DFT results

With r2SCAN ΔSCF on r2SCAN+rVV10 geometries, we obtain for a surface Mo atom (bonded to 10 Mo, and to C and Pt of the adsorbate; level with the adsorbate-free surface's top heavy atom) beside intact adsorbed Pt(MeCp)Me3 on bare Mo(110) (coverage 0.89 per nm²) (remark: its lab check passed, but had no case like this; partly dissociated, with a bond stretched by over 18%) a core-level Mo 3d5/2 binding energy (from the Fermi level, calibrated to one measured line) of 227.85 eV, a core-level Mo 3d5/2 binding-energy shift (relative to the substrate's own line) of -0.05 eV, an initial-state part of the Mo 3d5/2 shift (relative to the substrate's own line) of 0.05 eV and a final-state (screening) part of the Mo 3d5/2 shift (relative to the substrate's own line) of -0.10 eV.